Within GGA-PBEsol, the band of the Si-O stretch of O bonded to Hf and Si (one mode per cell) at the reacting site before the step O-H* + O-HfCl3* → (O)2HfCl2* + HCl (earlier: HfCl4 binds at O-H and loses Cl as HCl) on a-SiO2 with 4.1 surface OH sites per nm² (computational cell 1.5 nm² in area) (remark: one small patch, and a learned potential made the glass) is found to have a mean bond length ⟨r⟩ of the stretching bonds of 1.599 Å.

Within PBEsol ΔSCF on r2SCAN+rVV10 geometries, a Cl atom (bonded to Zr; one of 2 alike) of intact adsorbed ZrCl4 on (001) facet of monoclinic-phase HfO2, fluorinated to 7.6 bridging F per nm² (coverage 0.95 × 10¹⁴ cm⁻²) (remark: not checked against measurements; one of several forms of this termination; the surface is metastable, as it has a lower form) is found to have a Cl 2p3/2 BE shift (reference: Cl attached to Zr in ZrCl4 vapor) of -1.75 eV.